Calculated properties

We ran revPBE on Lu2TiAlO6 (space group #87) and found that its electronic DOS in a window of about ±0.2 eV centered on the Fermi energy is 0.492 states/eV per atom, its spin polarization near the Fermi level is 93.06 % and its largest on-site spin moment is 0.726 μ_B.
When tungsten dinitride (space group #227) (+4.5% uniaxial strain along [001]) is calculated with GGA-PBEsol, the E_strain is 9.639 meV atom⁻¹ and the uniaxial stress σ (positive in tension) is 2.831 GPa.
When MgCdSe2 (space group #43) is calculated with GGA-PBEsol, the a-axis length is 8.487 Å, the b-axis lattice constant is 8.489 Å, the lattice constant c is 12.05 Å, the crystal density is 4.507 g/cm3 and the ⟨d_NN⟩ is 2.585 Å.
When Mg2CdSn2S5 (space group #139) is calculated with vdW-DF-cx, the formation enthalpy is -1.0 eV atom⁻¹.
We ran PBE+D3(BJ) on W3ReS4Se4 (space group #156) (at 4 GPa) and found that its electronic DOS in a window of about ±0.4 eV centered on the Fermi energy is 0.225 states/eV per atom.
We ran r2SCAN+rVV10 on monoclinic potassium hexabromostannate(IV) (-1% biaxial strain in the (001) plane) (remark: doubtful) and found that its m_h* (harmonic average over directions) is 3.522 m_0.
We ran DFT-LDA on In2TeSe (space group #160) and found that its elastic stiffness coefficient c44 is 13.83 GPa and its Poisson's ratio from the Hill-averaged bulk and shear moduli is 0.275.
We ran DFT-LDA on ZnN2H4S (space group #4) and found that its calculated band gap E_g is 3.0 eV.